Calculated properties

With r2SCAN, we obtain for AuCuIn4Sr2 (Amm2, orthorhombic) an enthalpy of formation of -0.51 eV atom⁻¹.
Calculations on AgCuFe2O4 (P-6m2) with SCAN+rVV10 (remark: doubtful: it includes the strain energy of another functional's geometry) yield an enthalpy of formation of -1.22 eV atom⁻¹.
With HSE06, we obtain for Al5As5InP (P3m1, trigonal) (remark: doubtful: it includes the strain energy of another functional's geometry) an enthalpy of formation of -0.58 eV atom⁻¹.
With HSE06, we obtain for GaInSSe2 (P3m1, trigonal) (remark: doubtful: it includes the strain energy of another functional's geometry) an enthalpy of formation of -0.52 eV atom⁻¹.
With r2SCAN-L, we obtain for Au3Ni4 (I4/mmm, tetragonal) (spins ferromagnetic) (remark: doubtful: it includes the strain energy of another functional's geometry) an enthalpy of formation of 0.11 eV atom⁻¹.
Calculations on CaPdO3 (P63mc) with HSE06 yield an enthalpy of formation of -1.33 eV atom⁻¹.
Calculations on Ag2Cs2MgMnS4 (C222, orthorhombic) with PBEsol yield an enthalpy of formation of -0.86 eV atom⁻¹.
With PBEsol, we obtain for CoFe (C2/m, monoclinic) an enthalpy of formation of 0.08 eV atom⁻¹.
Calculations on AsCaF (Cmcm, orthorhombic) with PBEsol+D3(BJ) (remark: doubtful: it includes the strain energy of another functional's geometry) yield an enthalpy of formation of -2.30 eV atom⁻¹.
Calculations on Fe2P2U (P4/nmm, tetragonal) with LDA yield an enthalpy of formation of -0.94 eV atom⁻¹.
Calculations on Mg4S3Se3Sn2 (Cm, monoclinic) with HSE06 yield an enthalpy of formation of -1.04 eV atom⁻¹.
With PBEsol, we obtain for As2Ga2InP (Imm2, orthorhombic) an enthalpy of formation of -0.29 eV atom⁻¹.
Calculations on Cd4PbSe2Te3 (I-4m2, tetragonal) with AM05 (remark: doubtful: it includes the strain energy of another functional's geometry) yield an enthalpy of formation of -0.32 eV atom⁻¹.
With SevenNet-l3i5 (machine-learned potential), we obtain for Al9Tl3N2 (P-3m1) an enthalpy of formation of 0.11 eV atom⁻¹.
Calculations on ordered RuAs1.5P0.5 (Pm, monoclinic) with LDA (remark: doubtful: it includes the strain energy of another functional's geometry) yield an enthalpy of formation of -0.47 eV atom⁻¹.
Calculations on Co2InY (Pmma, orthorhombic) with r2SCAN yield an enthalpy of formation of -0.32 eV atom⁻¹.
Calculations on YZnIn (Imm2) with LDA (remark: doubtful: it includes the strain energy of another functional's geometry) yield an enthalpy of formation of -0.51 eV atom⁻¹.
Calculations on Sn2Ge5Te7 (R-3m) with LDA (remark: doubtful: it includes the strain energy of another functional's geometry) yield an enthalpy of formation of -0.15 eV atom⁻¹.
Calculations on Ir2Pd2CoNi3Si4 (Amm2) with HSE06 (remark: doubtful: it includes the strain energy of another functional's geometry) yield an enthalpy of formation of -0.60 eV atom⁻¹.
With PET-OMat-S+D3(BJ) (machine-learned potential), we obtain for CIP (Pmmn, orthorhombic) an enthalpy of formation of 0.87 eV atom⁻¹.
With PBEsol, we obtain for Pd4RhZn5 (P4/mmm, tetragonal) an enthalpy of formation of -0.54 eV atom⁻¹.
With PET-OMAD-S+D3(BJ) (machine-learned potential), we obtain for Cd2Mg2S5Zn (P1, triclinic) (P1 order with 55% unlike pairs) an enthalpy of formation of -1.03 eV atom⁻¹.
With PBEsol, we obtain for VMo2 (I4/mmm) an enthalpy of formation of -0.13 eV atom⁻¹.
With optPBE-vdW, we obtain for C4Ti3W3 (P3m1, trigonal) an enthalpy of formation of -0.24 eV atom⁻¹.